[r2SCAN+rVV10] monoclinic Ca2ScHfBi4 (P2/m, no. 10): abs. cross section per particle volume (small sphere in water, 400–700 nm) = 15 μm²/μm³, abs. cross section per particle volume (small sphere in water, 700–1350 nm) = 6.3 μm²/μm³
[DFT (r2SCAN)] cubic ZrGa3 (Pm-3m, no. 221): EFG V_zz (Zr) = 0.00 ×10²¹ V/m², EFG V_zz (Ga) = 7.49 ×10²¹ V/m², Ga quadrupolar asymmetry parameter η_Q = 0.00, magnitude of the Ga quadrupole coupling constant = 31.0 MHz, highest ν_NQR(Ga) = 15.5 MHz